Computed values

DFT (PBE) run on Zr2Hf3B4N in R3m, No. 160, fixed Hf3Zr2C4N cell finished: calculated band gap = 0.00 eV
DFT (PBE) run on GeSc2Se2Te2 in I-4m2, +2% biaxial strain in the (001) plane, other dimensions held finished: calculated band gap = 0.54 eV
rVV10 run on Ni2CoSi6 in P-3m1, No. 164 finished: calculated band gap = 0.00 eV
HSE06@PBE run on Sn2Ge3SSe4 in Cm, +1% biaxial strain in the (001) plane finished: calculated band gap = 0.28 eV
GW (G0W0@PBE) run on ordered AlAs0.25P0.75 in P-43m, No. 215, +1.5% equibiaxial strain in (111) finished: calculated band gap = 1.82 eV
GW (G0W0@PBE) run on epsilon-iron monosilicide, -2% [001] uniaxial strain (remark: doubtful: the step to a band edge, which was taken from another method's bands, may not hold here) finished: calculated band gap = 0.18 eV; vs experiment: unstrained FeSi (B20, P213): band gap = 0.05 eV (at low temperature, approximate)
r²SCAN+D3(BJ) run on AlGa2In3P6 in C2, No. 5, fixed In3Ga2AlAs6 cell finished: calculated band gap = 1.06 eV
PBE+D3(BJ) run on ordered Ge0.5Si0.5P in P3m1, No. 156 finished: calculated band gap = 0.96 eV
PBE+D3(BJ) run on monoclinic InGaO3 in C2/m finished: calculated band gap = 1.74 eV; vs experiment: band gap = 3.3 eV (β-Ga2O3 type, approximate)
PBE+D3 run on ST12 carbon finished: calculated band gap = 5.03 eV; vs experiment: C (diamond): band gap = 5.47 eV (near room temperature)
r²SCAN+rVV10 run on β-plumbous oxide in Pbcm, No. 57, Pbcm starting structure finished: calculated band gap = 2.32 eV; vs experiment: band gap = 2.7 eV (β-PbO massicot, orthorhombic)
optB88-vdW run on TaSi2C3 in Imm2, +2% biaxial strain in the (001) plane finished: calculated band gap = 0.00 eV